Calculated properties

compound & functional & result \\
\hline
gaseous AuMe3(SMe2) & PBE0-D3(BJ) & shortest Au–C bond distance between the central atom and a ligand 2.038 Å; longest center-to-ligand Au-C distance 2.108 Å; distance from the central Au to the ligand S atom 2.400 Å; central Au atomic charge from intrinsic atomic orbitals 0.91 e; central-atom Au charge from Bader charge analysis 0.41 e \\
gaseous AuMe3(CO) & PBE0-D3(BJ) & shortest Au–C bond distance between the central atom and a ligand 1.972 Å; longest center-to-ligand Au-C distance 2.119 Å; central Au atomic charge from intrinsic atomic orbitals 1.06 e; central-atom Au charge from Bader charge analysis 0.50 e \\